First-principles data

| compound | symmetry | system | theory | result |
|---|---|---|---|---|
| ScHf2N3 | C2/m | - | DFT-r2SCAN | smallest principal value of ħω_p 6.74 eV; second-highest principal plasma energy divided by the highest 0.97; α_sol (flat surface) 16 %; daylight transmittance at a film thickness of 10 nm 81 %; −ε1/ε2 at 633 nm 9.09; reflectivity at 633 nm 94 % |
| InZr₄S₈ | R3̄m | - | DFT-r2SCAN | smallest principal value of ħω_p 0.54 eV; second-highest principal plasma energy divided by the highest 1; α_sol (flat surface) 72 %; daylight transmittance at a film thickness of 200 nm 6 %; −ε1/ε2 at 555 nm 0.00; reflectivity at 555 nm 30 % |
| Ruddlesden-Popper Sr₃Fe₂O₇ | - | - | DFT-r2SCAN | smallest principal value of ħω_p 0.50 eV; second-highest principal plasma energy divided by the highest 1; α_sol (flat surface) 66 %; daylight transmittance at a film thickness of 10 nm 48 %; −ε1/ε2 at 633 nm 0.00; reflectivity at 633 nm 25 % |
| Ca₄InO₅ | I4/m | - | r2SCAN+rVV10 | smallest principal value of ħω_p 0.63 eV; second-highest principal plasma energy divided by the highest 0.17; α_sol (flat surface) 74 %; daylight transmittance at a film thickness of 10 nm 96 %; −ε1/ε2 at 633 nm 0.00; reflectivity at 633 nm 11 % |
| α-Sr₂VO₄ | - | - | DFT-r2SCAN | smallest principal value of ħω_p 0.38 eV; second-highest principal plasma energy divided by the highest 1; α_sol (flat surface) 77 %; daylight transmittance at a film thickness of 10 nm 88 %; −ε1/ε2 at 633 nm 0.00; reflectivity at 633 nm 13 % |
| Cs₄Rb₂O | P2₁/m | - | DFT-r2SCAN | smallest principal value of ħω_p 1.24 eV; second-highest principal plasma energy divided by the highest 0.82; α_sol (flat surface) 49 %; daylight transmittance at a film thickness of 10 nm 93 %; −ε1/ε2 at 633 nm 0.63; reflectivity at 633 nm 36 % |
| Lu3Pd4 | R-3 | wavelength: 633, thickness: 10 | DFT-r2SCAN | smallest principal value of ħω_p 3.29 eV; second-highest principal plasma energy divided by the highest 1; reflectivity at 633 nm 57 %; −ε1/ε2 at 633 nm 0.55; CIELAB lightness 74; color coordinate a* 7 |
| LaThN₂ | R3̄m | - | DFT-r2SCAN | smallest principal value of ħω_p 4.85 eV; second-highest principal plasma energy divided by the highest 1; α_sol (flat surface) 47 %; daylight transmittance at a film thickness of 10 nm 91 %; −ε1/ε2 at 633 nm 0.02; reflectivity at 633 nm 18 % |
| Ba3Ru2O9 | R-3m | wavelength: 633, thickness: 10 | DFT-r2SCAN | smallest principal value of ħω_p 0.46 eV; second-highest principal plasma energy divided by the highest 0.77; reflectivity at 633 nm 22 %; −ε1/ε2 at 633 nm 0.00; CIELAB lightness 59; color coordinate a* -5 |
| In4S | I4/m | wavelength: 193, thickness: 10 | r2SCAN+rVV10 | smallest principal value of ħω_p 6.13 eV; second-highest principal plasma energy divided by the highest 0.87; reflectivity at 193 nm 64 %; −ε1/ε2 at 193 nm 1.57; CIELAB lightness 86; color coordinate a* -1 |
| LaPd₅ | P6/mmm | wavelength: 633, thickness: 10 | DFT-PBEsol | smallest principal value of ħω_p 3.75 eV; second-highest principal plasma energy divided by the highest 0.80; reflectivity at 633 nm 60 %; −ε1/ε2 at 633 nm 0.13; CIELAB lightness 82; color coordinate a* -1 |
| Nd2RhAg | P21/m | wavelength: 300, thickness: 10 | DFT-r2SCAN | smallest principal value of ħω_p 3.40 eV; second-highest principal plasma energy divided by the highest 0.91; reflectivity at 300 nm 50 %; −ε1/ε2 at 300 nm 0.462; CIELAB lightness 78; color coordinate a* -1 |
| SrErCd₄ | P6/mmm | wavelength: 633, thickness: 10 | DFT-r2SCAN | smallest principal value of ħω_p 3.58 eV; second-highest principal plasma energy divided by the highest 1; reflectivity at 633 nm 56 %; −ε1/ε2 at 633 nm 0.36; CIELAB lightness 75; color coordinate a* 3 |
| HfSBr | R3m | wavelength: 633, thickness: 10 | DFT-r2SCAN | smallest principal value of ħω_p 0.98 eV; second-highest principal plasma energy divided by the highest 1; optical transmission window width above the lowest-energy plasmon 1.16 eV; reflectivity at 633 nm 20 %; −ε1/ε2 at 633 nm 0.00; CIELAB lightness 56 |
| rock-salt ScAs | - | - | DFT-r2SCAN | smallest principal value of ħω_p 2.60 eV; second-highest principal plasma energy divided by the highest 1; α_sol (flat surface) 58 %; daylight transmittance at a film thickness of 10 nm 31 %; −ε1/ε2 at 532 nm 0.00; reflectivity at 532 nm 42 % |
| La₂Te | I4/mmm | wavelength: 633, thickness: 10 | DFT-PBEsol | smallest principal value of ħω_p 2.24 eV; second-highest principal plasma energy divided by the highest 1; reflectivity at 633 nm 62 %; −ε1/ε2 at 633 nm 0.64; CIELAB lightness 78; color coordinate a* 0.00 |